formula, space group, system, functional, remark, result
B-Ta2O5, C2/c, Ga on Ta's site, r2SCAN, -, QTAIM charge of the Ga atom with the defect in the 0 charge state 2.07 e; QTAIM charge of the Ga atom with the defect in the -1 charge state 2.07 e; QTAIM charge of the Ga atom with the defect in the -2 charge state 2.07 e
titanium impurity at the CSL Σ9 (114)[11̄0] symmetric tilt boundary in fcc copper, -, "on the Cu site under the strongest compression, 1 solute/1.08 nm²", r2SCAN, this method missed its lab check, "ΔE_seg (bulk Cu substitutional reference, negative = exothermic segregation) 0.13 eV"
the reaction Ti(NH2)I3* + H* → Ti(NH2)I2* + HI* on N/Ti-terminated TiN(100), -, -, rev-vdW-DF2, "this method missed its lab check; only an estimate, as no saddle converged; the top lies below the separated reactants or products", reaction barrier referenced to the separately adsorbed reactants 1.85 eV
monoclinic (P21/c) Hf0.5Zr0.5O2 with N on 3.12% of the anion sites and compensating vacancies on 1.56% of the O sites, -, "clamped to the polar phase's (001) plane at +2% biaxial strain, in its own lowest orientation, one quasi-random Hf16Zr16O61N2 cell", r2SCAN+rVV10, -, effective coordination number of N 3.8; mean N bond length 2.134 Å